Q: What does PET-MAD-S 1.6 (machine-learned potential) give for Sn substituting for Sb (SnSb) in Ca₆NiSb₂ (No. 189) (1 out of 12)?
A: The ΔE_sub is 0.96 eV.

Task: estimate the HSE06 result for the AuSnSb₂ (100) surface (No. 65) (8.8 Å thick layer).
Answer: theoretical energy gap 0.00 eV

Task: estimate the PBEsol result for Bi substituting for Si (BiSi) in Sn₆SiO₈ (No. 216) (1 out of 4) (remark: doubtful: the cell's symmetry or starting geometry may have kept it from a lower structure).
Answer: ΔE_sub 6.48 eV

Q: What does HSE06 give for F substituting for N (FN) (next to 2 Hf and 4 Sc) in Sc₅Hf₃N₈ (No. 166) (1 out of 16) (remark: doubtful: it includes the strain energy of another functional's geometry)?
A: The ΔE_sub is 0.55 eV.

Task: estimate the LDA result for In substituting for Zn (InZn) in ordered Cd₀.₅Zn₀.₅S (No. 119) (1 out of 8) (remark: doubtful: it includes the strain energy of another functional's geometry).
Answer: ΔE_sub 1.21 eV

Q: What does r2SCAN give for the MgAu₇Al₂ (110) surface (No. 139) (6.4 Å thick layer) (remark: doubtful)?
A: The density of states within about 0.2 eV of the Fermi energy is 0.272 states/eV per atom.

Q: What does SevenNet-0 (machine-learned potential) give for Co₂Pt₂Ni₃ (No. 166)?
A: The ΔEf is 0.07 eV/atom.

Task: estimate the r2SCAN-L result for Ga substituting for Al (GaAl) (site 2 of 3) in La₂PtPd₃Al₄ (No. 115) (1 out of 16) (remark: doubtful: it includes the strain energy of another functional's geometry).
Answer: ΔE_sub 0.09 eV

Q: What does PET-OMat-S (machine-learned potential) give for Co substituting for Mn (CoMn) in MnFe₃N₄ (No. 121) (1 out of 4)?
A: The ΔE_sub is 0.78 eV.

Q: What does r2SCAN give for Mo₄BSi (No. 124)?
A: The average volume per atom is 13.3 Å^3/atom.

Q: What does HSE06 give for the (010) surface of PdIn2 (Fddd) (9.8 Å film)?
A: The density of states within about 0.2 eV of the Fermi energy is 0.303 states/eV per atom.

Q: What does PBEsol give for Ni2CuAl5 (R3m)?
A: The density of states within about 0.2 eV of the Fermi energy is 0.418 states/eV per atom, the Hill-averaged shear modulus GH is 53.84 GPa, the Young's modulus E in the Hill approximation is 139.9 GPa, the C11 is 165.8 GPa, the C12 is 83.41 GPa and the C13 is 80.39 GPa.

Task: estimate the HSE06 result for a neutral Y vacancy defect (VY) (next to 2 Bi, 6 Mg and 6 Y) in Mg₅Y₆Bi (No. 71) (simulation box of 24 atoms).
Answer: density of states within about 0.4 eV of the Fermi energy 0.679 states/eV per atom

Task: estimate the HSE06 result for a neutral Ga antisite on the Cu site (GaCu) in Y₂Pd₄CuGa₃ (No. 115) (pure-element reservoirs, 40-atom supercell) (remark: doubtful: it includes the strain energy of another functional's geometry).
Answer: E_f -0.73 eV

Q: What does LDA give for BaV2CoO8 (P-3) (remark: doubtful: it includes the strain energy of another functional's geometry)?
A: The ΔEf is -2.44 eV/atom.

Task: estimate the PBEsol result for Cd substituting for Ag (CdAg) in AgAl₆ (No. 166) (1 out of 4).
Answer: ΔE_sub 0.47 eV